Si(100)-(2×1), with one H on each dimer atom, reaction Si-H* + PCl3 → Si-PCl2* + HCl (ligand exchange on a hydrogen-ended surface), 1.18 nm² cell by RPBE//r2SCAN+rVV10 (remark: not checked against measurements) => E(pre-reaction complex) − E(surface) − E(gas-phase reactant) 0.21 eV, net energy change from isolated reactants to isolated products 0.30 eV, net energy change for adsorption plus surface reaction, starting from separated reactants and excluding product desorption 0.68 eV, E_des of the gas-phase product -0.38 eV
(101) face of α-cristobalite (SiO2) bearing 4.9 single silanols (≡Si–OH) per square nanometre, reaction O-H* + Ti(C5Me5)(OMe)3 → O-Ti(OMe)3* + C5Me5H (first ligand exchange), simulation cell of area 1.63 nm² by rev-vdW-DF2//r2SCAN+rVV10 (remark: not checked against measurements) => E(pre-reaction complex) − E(surface) − E(gas-phase reactant) -1.20 eV, net energy change from isolated reactants to isolated products -0.65 eV, ΔE from infinitely separated reactants to infinitely separated products for the best of the sites tested -0.72 eV, net energy change for adsorption plus surface reaction, starting from separated reactants and excluding product desorption -0.68 eV, E_des of the gas-phase product 0.03 eV
AlN(0001)-2×2, N adatom structure, H-covered, reaction GaCl3(g) + H* → GaCl2* + HCl(g) (exchange with a surface group; the molecule's Cl atom bonds to the surface group's H atom, and the rest of the molecule stays on the surface) at a surface N adatom, surface supercell of 1.00 nm² by r2SCAN+rVV10 (remark: not checked against measurements) => adsorption energy before reaction, E(adsorbed) − E(separated) -1.73 eV, E(separated products) − E(separated reactants) 0.23 eV
Ge(111), with one F on each top Ge atom, etch step (*Ge)2GeF2 + Cl2(g) → (*Ge)GeClF2 + *GeCl (Cl2 breaking the Ge-Ge back bond; once the site has reacted with 1 F2), 1.25 nm² cell by RPBE//r2SCAN+rVV10 (remark: not checked against measurements; an adsorbed atom starts beneath the surface) => E_ads of the reactant prior to reaction (more negative = stronger binding) 0.20 eV, lowest reaction energy found among the sites, separated reactants to product -0.79 eV
clean InAs(111)B-2×2, reaction GaCl3(g) → GaCl2* + Cl* (dissociative adsorption) at two atoms of one trimer (bare As and bare As), 1.92 nm² cell by RPBE//r2SCAN+rVV10 (remark: not checked against measurements) => adsorption energy before reaction, E(adsorbed) − E(separated) -0.07 eV, reaction energy relative to the separated reactants 0.40 eV
chlorinated α-Al2O3(0001) (terminal Cl density 5.1 nm⁻², bridging OH density 5.1 nm⁻²), reaction O-H* + Si2Cl6 → O-Si(SiCl3)Cl2* + HCl (first ligand exchange; SiCl3 = trichlorosilyl), simulation cell of area 1.37 nm² by HSE06-D3(BJ)//r2SCAN+rVV10 (remark: not checked against measurements) => E(pre-reaction complex) − E(surface) − E(gas-phase reactant) -0.44 eV, net energy change from isolated reactants to isolated products 1.71 eV, net energy change for adsorption plus surface reaction, starting from separated reactants and excluding product desorption 1.75 eV, E_des of the gas-phase product -0.04 eV
bare Cu(111), reaction Ni(CO)4 → Ni(CO)3* + CO* (dissociative adsorption), 0.88 nm² cell by RPBE//r2SCAN+rVV10 (remark: not checked against measurements) => adsorption energy before reaction, E(adsorbed) − E(separated) 0.83 eV, reaction energy relative to the separated reactants 0.66 eV, energy of the product at the best site found, relative to the separated reactants 0.23 eV
(0001) surface of β-Si3N4 terminated by NH2 (6.0 nm⁻²) and NH (6.0 nm⁻²), etch step (*N)2SiF2 + PF5(g) → (*N)SiF3 + *N(PF4) (PF5 breaking the Si-N back bond; once the site has reacted with 1 HF; the site also has a dative bond to *NH2), in-plane cell area of 1.50 nm² by RPBE//r2SCAN+rVV10 (remark: not checked against measurements) => E_ads = E(surface + reactant) − E(surface) − E(reactant) 0.18 eV, reaction energy from separated reactants to product 2.31 eV